Computed values

## ruthenium substituting for cobalt at the Σ5 (310)[001] symmetric tilt grain boundary in fluorite CoSi2, most energetically favourable site, 1 impurity atom per 0.89 nm²
DFT-r2SCAN results
shortest Ru-Si distance from the solute: 2.39 Å
Bader charge of the Ru solute: -0.94 e
Voronoi volume V_V of solute Ru: 13.7 Å3

## silicon carbide in P6_3mc, (0001) facet, 6H polytype, 30.2 Å slab, relaxed in the 1×1 cell, cut between atomic planes 1.89 Å apart, with Si outermost on one side and C on the other, on the side cut with Si outermost, for the outermost Si atom
DFT-r2SCAN results
remark: may depend on the slab's thickness
outward relaxation relative to the bulk-terminated position: -0.01 Å
lateral displacement relative to the bulk-terminated position: 0.00 Å
q_Bader: 2.06 e
d_min(Si-C): 1.88 Å
local magnetic moment: 0.27 μB

## hydroxylated monoclinic HfO2(-111), with 2.3 terminal OH and 2.3 bridging OH per nm², reaction O-H* + Si3H8 → O-SiH2(SiH3)* + SiH4 (first ligand exchange), 1.31 nm² cell
r²SCAN+rVV10 results
TS bond length of the new H-Si bond: 2.31 Å
TS bond length of the new Si-O bond: 1.73 Å
TS bond length of the scissile O-H bond: 1.00 Å
Si-Si distance at the transition state (a bond that the reaction breaks): 3.01 Å

## adatom of vanadium on free-standing monolayer 2H-WS2
r²SCAN+rVV10 + SOC results
remark: such values missed their lab check
charge-state transition level (0/−1) referenced to the VBM: 2.15 eV
charge-state transition level (0/−1) under the CBM: -0.44 eV
position of the 0/-1 defect transition level relative to E_vac: -3.57 eV